Computed values

Compound	Space group	Theory	Result
Ga3Y	P6_3/mmc	DFT (r2SCAN)	unscreened plasma energy of free electrons 4.60 eV; least unscreened plasma energy over polarisations 3.57 eV; lowest plasmon 14.18 eV; plasmonic quality −ε1/ε2 at 633 nm 0.18; sunlight absorbed by an opaque piece 34 %; daylight through a 10 nm film 11 %
MgVNi2	P4/mmm	DFT (r2SCAN)	unscreened plasma energy of free electrons 3.31 eV; least unscreened plasma energy over polarisations 3.18 eV; lowest plasmon 12.80 eV; sunlight absorbed by an opaque piece 43 %; daylight through a 10 nm film 18 %; width of hyperbolic range 0.00 eV
BiSn4Sb2	R-3m	r²SCAN+rVV10	unscreened plasma energy of free electrons 6.02 eV; least unscreened plasma energy over polarisations 4.86 eV; lowest plasmon 14.34 eV; plasmonic quality −ε1/ε2 at 633 nm 1.9; sunlight absorbed by an opaque piece 14 %; daylight through a 10 nm film 14 %
Rh4MgSr2As3	P-4m2	DFT (r2SCAN)	unscreened plasma energy of free electrons 3.29 eV; lowest plasmon 14.35 eV; sunlight absorbed by an opaque piece 45 %; daylight through a 10 nm film 30 %; width of hyperbolic range 0.00 eV; mean interband ε2 from 800 to 2500 nm 32
TaZn2Ga4	I4/mmm	DFT (r2SCAN)	unscreened plasma energy of free electrons 6.43 eV; lowest plasmon 14.90 eV; sunlight absorbed by an opaque piece 38 %; daylight through a 10 nm film 29 %; width of hyperbolic range 0.00 eV; mean interband ε2 from 800 to 2500 nm 30
Zn2CuPt2Ti2Mg	P-4m2	DFT (r2SCAN)	unscreened plasma energy of free electrons 2.75 eV; least unscreened plasma energy over polarisations 2.70 eV; lowest plasmon 14.21 eV; sunlight absorbed by an opaque piece 48 %; daylight through a 10 nm film 19 %; width of hyperbolic range 0.00 eV
SnRu3Sc2	P-3m1	DFT (r2SCAN)	unscreened plasma energy of free electrons 4.59 eV; least unscreened plasma energy over polarisations 4.40 eV; lowest plasmon 13.47 eV; sunlight absorbed by an opaque piece 48 %; daylight through a 10 nm film 25 %; width of hyperbolic range 0.00 eV
Sc4NCl6	Pbam	DFT (r2SCAN)	unscreened plasma energy of free electrons 1.76 eV; least unscreened plasma energy over polarisations 0.47 eV; lowest plasmon 1.58 eV; width of clear window above plasmon 0.00 eV; sunlight absorbed by an opaque piece 70 %; daylight through a 10 nm film 56 %
PtRh2Mo	Ama2	DFT (r2SCAN)	unscreened plasma energy of free electrons 3.40 eV; least unscreened plasma energy over polarisations 2.88 eV; sunlight absorbed by an opaque piece 33 %; daylight through a 10 nm film 7 %; width of hyperbolic range 0.00 eV; mean interband ε2 from 800 to 2500 nm 59
Rh7Sc4Si6	Im-3m	DFT (r2SCAN)	unscreened plasma energy of free electrons 2.94 eV; lowest plasmon 18.68 eV; sunlight absorbed by an opaque piece 50 %; daylight through a 10 nm film 20 %; mean interband ε2 from 800 to 2500 nm 15
In2ZnHf4	Cmmm	DFT (r2SCAN)	unscreened plasma energy of free electrons 3.64 eV; least unscreened plasma energy over polarisations 1.93 eV; lowest plasmon 14.90 eV; sunlight absorbed by an opaque piece 42 %; daylight through a 10 nm film 17 %; width of hyperbolic range 0.00 eV
SnMgCa2	P4/mmm	DFT (r2SCAN)	unscreened plasma energy of free electrons 3.84 eV; least unscreened plasma energy over polarisations 2.84 eV; lowest plasmon 11.05 eV; interband onset 0.43 eV; plasmonic quality −ε1/ε2 at 633 nm 0.06; sunlight absorbed by an opaque piece 42 %
Ag2RuMg8	Immm	DFT (r2SCAN)	unscreened plasma energy of free electrons 4.45 eV; least unscreened plasma energy over polarisations 3.04 eV; lowest plasmon 11.28 eV; plasmonic quality −ε1/ε2 at 633 nm 0.24; sunlight absorbed by an opaque piece 33 %; daylight through a 10 nm film 19 %
Sr2Ni4GeSb3	P-4m2	DFT (r2SCAN)	unscreened plasma energy of free electrons 4.34 eV; least unscreened plasma energy over polarisations 3.20 eV; lowest plasmon 14.43 eV; plasmonic quality −ε1/ε2 at 633 nm 0.40; sunlight absorbed by an opaque piece 43 %; daylight through a 10 nm film 49 %
ZrAgZnIn	Pmmm	DFT (r2SCAN)	unscreened plasma energy of free electrons 4.70 eV; least unscreened plasma energy over polarisations 4.39 eV; lowest plasmon 12.89 eV; sunlight absorbed by an opaque piece 47 %; daylight through a 10 nm film 34 %; width of hyperbolic range 0.00 eV
AlIn5	P4/mmm	DFT (r2SCAN)	unscreened plasma energy of free electrons 9.48 eV; least unscreened plasma energy over polarisations 8.85 eV; lowest plasmon 11.45 eV; plasmonic quality −ε1/ε2 at 633 nm 3.4; sunlight absorbed by an opaque piece 8 %; daylight through a 10 nm film 13 %